Simulation summary

- Al2 Co1 Fe2 Ga2 (space group Fmmm, No. 69): r2SCAN-L calculated band gap 0.00 eV
- RuO4 (space group C2/c), +1.5% uniaxial strain along [100]: r2SCAN+D3(BJ) volume 14.7 Å³ per atom